| Crystal | System | Functional | Remark | O 1s binding energy shift without final-state effects, relative to the O average in the defect-free film [eV] | Initial-state O 1s core-level binding energy shift relative to the same atom in the defect-free structure [eV] |
|---|---|---|---|---|---|
| amorphous InGaZnO4 of low density (4.75 g/cm³) | O atom (bonded to 3 In; 3.70 Å from the defect) at interstitial H (charge -1; as H on metal; nearest metals Ga at 1.6 Å, In at 2.6 Å, Zn at 2.7 Å, In at 3.4 Å and Ga at 3.6 Å) | r2SCAN | not checked against measurements; a learned potential made the glass; usually not the lowest form at this charge; without the cell's charged background, about 0.2 eV higher per unit of positive charge; with the core hole its sign may differ | -0.29 | -0.16 |